First-principles data

* Ti6NO in R-3: SevenNet-l3i5 (machine-learned potential) Hill shear modulus 47.96 GPa, Young's modulus E in the Hill approximation 125.2 GPa, elastic stiffness constant C11 151.0 GPa, elastic stiffness constant C12 71.30 GPa, elastic stiffness constant C13 78.92 GPa, elastic stiffness constant C33 221.2 GPa
* Ba2IrAl in R3m: HISS theoretical Eg 0.00 eV
* NiCr2SnO6 in R3: PBEsol+SOC magnetic moment 0.40 Bohr magnetons per atom
* 211 MAX phase Zr2AlC: HSE N(E) within ~0.2 eV of EF 0.235 states/eV per atom, Hill shear modulus 104.7 GPa, Young's modulus E in the Hill approximation 249.5 GPa, elastic stiffness constant C11 288.7 GPa, elastic stiffness constant C12 65.21 GPa, elastic stiffness constant C13 65.31 GPa
* Ga5Sb3Se3 in Pmm2: BEEF-vdW formation energy per atom -0.33 eV per atom
* In3AlGa2As3Sb3 in P31m: PET-MAD-S 1.6 (machine-learned potential) bulk elastic modulus 52 GPa
* Ba2CdSe2F2 in P-4m2: PET-MAD-S 1.6 (machine-learned potential) formation energy per atom -2.73 eV per atom
* Mo2VReTe8 in Imm2, -1% biaxial strain in the (010) plane: rev-vdW-DF2 theoretical lowest direct band-gap energy E_dir 0.758 eV